Computed values

crystal	functional	remark	d(Ta_ads–N_surf), shortest [Å]	minimum Ta-Ta bond length between adsorbate and surface [Å]	d(Br_ads–Ta_surf), shortest [Å]	longest Ta–Br bond in the adsorbed species [Å]
TaBr₄* on the N-terminated ε-TaN(10-11) surface	rev-vdW-DF2	some starts fell apart, so it may be short-lived	2.08	2.65	2.61	2.90